Computed values

stannite-type Cu2ZnGeS4 was studied in r2SCAN, where its calculated band gap equals 0.77 eV. In experiments on it, the band gap is 2.25 eV (stannite, 300 K, direct).
Y2InGe (Amm2, No. 38) (in the unit cell of La2InGe) was studied in HSE06, where its calculated band gap equals 0.00 eV.
Within HSEsol, LiGaSeS (I2_12_12_1, No. 24) is found to have a calculated band gap of 3.69 eV.
Within r2SCAN, Ga2Al3P3Sb2 (R3m, No. 160) (in the unit cell of Ga2Al3P3As2) (remark: doubtful: the gap is so narrow that the bands may be crossed or inverted) is found to have a calculated band gap of 0.14 eV.